Computed values

When MgZnO2 (Pmc21) with Sn on 6.25% of the Mg sites (1.3×10²¹ cm⁻³) (ordered alloy, periodic array of neutral dopants, at the undoped r2SCAN lattice, no spin-orbit coupling) is calculated with r²SCAN (remark: not checked against measurements), the doping-induced shift of the lowest sublevel of the split valence band edge is -0.112 eV, the spectral weight of the lowest VBM-derived level is 43 %, the change in energy with doping of the next-to-lowest level arising from valence band edge splitting is 0.088 eV and the spectral weight carried by the second-lowest component of the split valence band maximum is 45 %.
We ran r²SCAN on In2O3 (cubic, Ia-3) with a substitutional I content of 4.8×10²⁰/cm³ (1.04% of O lattice sites) (neutral dopants in a periodic supercell, undoped r2SCAN lattice parameters, without SOC) (remark: not checked against measurements) and found that its doping-induced shift of the lowest sublevel of the split valence band edge is -0.029 eV, its spectral weight of the lowest VBM-derived level is 88 %, its change in energy with doping of the next-to-lowest level arising from valence band edge splitting is 0.064 eV and its spectral weight carried by the second-lowest component of the split valence band maximum is 8 %.
When 2H-MoS2 (P63/mmc) with Si on 2.08% of the S sites (7.7×10²⁰ cm⁻³) (bulk layered crystal, periodic array of neutral dopants, at the undoped r2SCAN+rVV10 lattice, no spin-orbit coupling) is calculated with TASK on r2SCAN+rVV10 geometries (remark: not checked against measurements; the valence band edge is ill-defined), the doping-induced shift of the lowest sublevel of the split valence band edge is -0.197 eV, the spectral weight of the lowest VBM-derived level is 55 %, the change in energy with doping of the next-to-lowest level arising from valence band edge splitting is 0.432 eV and the spectral weight carried by the second-lowest component of the split valence band maximum is 42 %.
We ran TASK on r2SCAN geometries on Sb-doped α-Ga2O3 (R-3c) with 3.12% of the Ga sites substituted (1.3×10²¹ cm⁻³) (neutral dopants in a periodic supercell, undoped r2SCAN lattice parameters, without SOC) (remark: not checked against measurements) and found that its doping-induced shift of the lowest sublevel of the split valence band edge is -0.084 eV, its spectral weight of the lowest VBM-derived level is 9 %, its change in energy with doping of the next-to-lowest level arising from valence band edge splitting is 0.004 eV and its spectral weight carried by the second-lowest component of the split valence band maximum is 83 %.
When Si3Ge (P-4m2) with V on 6.25% of the Ge sites (7.5×10²⁰ cm⁻³) (ordered alloy, periodic array of neutral dopants, at the undoped r2SCAN lattice, no spin-orbit coupling) is calculated with TASK on r2SCAN geometries (remark: not checked against measurements; the valence band edge is ill-defined), the shift due to doping of the lowest-energy majority-spin level arising from the splitting of the valence band maximum (VBM) is -0.259 eV, the majority-spin spectral weight of the lowest VBM sublevel is 77 %, the change in energy with doping of the next-to-lowest level split from the top of the valence band, for majority spin is 1.242 eV and the spectral weight of the 2nd-lowest sublevel of the split VB edge for majority spin is 17 %.
When F-43m AlSb with [O_Sb] = 1.1×10²¹ cm⁻³ (6.25% of Sb sites) (neutral-dopant supercell, cell held at the pristine r2SCAN+rVV10 lattice, point symmetry 3m at the site, spin-orbit coupling omitted) is calculated with r²SCAN (remark: not checked against measurements), the shift due to doping of the lowest-energy majority-spin level arising from the splitting of the valence band maximum (VBM) is -0.085 eV, the majority-spin spectral weight of the lowest VBM sublevel is 50 %, the change in energy with doping of the next-to-lowest level split from the top of the valence band, for majority spin is 0.016 eV and the spectral weight of the 2nd-lowest sublevel of the split VB edge for majority spin is 20 %.
We ran HSE06 on r2SCAN geometries on Si (Fd-3m) with Cd on 1.56% of the Si sites (7.7×10²⁰ cm⁻³) (periodic array of neutral dopants, at the undoped r2SCAN lattice, no spin-orbit coupling) (remark: not checked against measurements; its carriers are neither clearly free nor bound; the valence band edge is ill-defined) and found that its ΔE_VBM (doped − undoped, lowest sublevel, minority spin) is -0.350 eV, its minority-spin spectral weight carried by the lowest level arising from the splitting of the valence band maximum (VBM) is 53 %, its energy of the second-lowest minority-spin VBM-derived level relative to the undoped VBM is 0.740 eV and its minority-spin spectral weight of the second-lowest level of the split valence band edge is 44 %.
When Pmc21 MgZnO2 doped with 2.6×10^21 cm^-3 Ge on Mg sites (12.5% substitution) (chemically ordered alloy, periodic neutral impurities, r2SCAN lattice of the undoped host, spin-orbit coupling neglected) is calculated with LAK on r2SCAN geometries (remark: not checked against measurements; the host is distorted throughout the cell; the valence band edge is ill-defined), the doping-induced shift of the lowest sublevel of the split valence band edge is -0.261 eV, the spectral weight of the lowest VBM-derived level is 48 %, the change in energy with doping of the next-to-lowest level arising from valence band edge splitting is 0.199 eV and the spectral weight carried by the second-lowest component of the split valence band maximum is 32 %.
We ran r2SCAN on r2SCAN+rVV10 geometries on WSe2 (2H polytype, P63/mmc) containing 6.7×10²⁰ C atoms per cm³ on 2.08% of its Se lattice sites (layered bulk, neutral dopants in a periodic supercell, undoped r2SCAN+rVV10 lattice parameters, without SOC) (remark: not checked against measurements; the valence band edge is ill-defined) and found that its doping-induced shift of the lowest sublevel of the split valence band edge is -0.199 eV, its spectral weight of the lowest VBM-derived level is 71 %, its change in energy with doping of the next-to-lowest level arising from valence band edge splitting is 0.566 eV and its spectral weight carried by the second-lowest component of the split valence band maximum is 24 %.
When 2H-WS2 (P63/mmc) with Fe on 4.17% of the W sites (7.7×10²⁰ cm⁻³) (bulk layered crystal, periodic array of neutral dopants, at the undoped r2SCAN+rVV10 lattice, site symmetry -6m2, no spin-orbit coupling) is calculated with r2SCAN on r2SCAN+rVV10 geometries (remark: not checked against measurements; another form is close in energy, and other methods may prefer it; the valence band edge is ill-defined), the shift due to doping of the lowest-energy majority-spin level arising from the splitting of the valence band maximum (VBM) is -0.243 eV, the majority-spin spectral weight of the lowest VBM sublevel is 60 %, the change in energy with doping of the next-to-lowest level split from the top of the valence band, for majority spin is 0.494 eV and the spectral weight of the 2nd-lowest sublevel of the split VB edge for majority spin is 36 %.
When crystalline InGaZnO4 (R3m) containing 7.7×10²⁰ cm⁻³ of substitutional B on 6.25% of the Ga positions (crystalline, Ga and Zn in distinct layers, ordered neutral dopants, lattice constants fixed at pristine r2SCAN values, dopant site symmetry m, SOC neglected) is calculated with r²SCAN (remark: not checked against measurements; the valence band edge is ill-defined), the doping-induced shift of the lowest sublevel of the split valence band edge is -0.149 eV, the spectral weight of the lowest VBM-derived level is 58 %, the change in energy with doping of the next-to-lowest level arising from valence band edge splitting is 0.253 eV and the spectral weight carried by the second-lowest component of the split valence band maximum is 32 %.
We ran TASK on r2SCAN geometries on anatase TiO2 (I41/amd) with Ce on 6.25% of the Ti sites (1.8×10²¹ cm⁻³) (periodic array of neutral dopants, at the undoped r2SCAN lattice, no spin-orbit coupling) (remark: not checked against measurements) and found that its doping-induced shift of the lowest sublevel of the split valence band edge is -0.380 eV, its spectral weight of the lowest VBM-derived level is 10 %, its change in energy with doping of the next-to-lowest level arising from valence band edge splitting is -0.033 eV, its spectral weight carried by the second-lowest component of the split valence band maximum is 22 %, its ΔE on doping of the third-lowest level into which the VB edge splits is 0.066 eV and its spectral weight of level 3 (third-lowest in energy) of the split valence band edge is 56 %.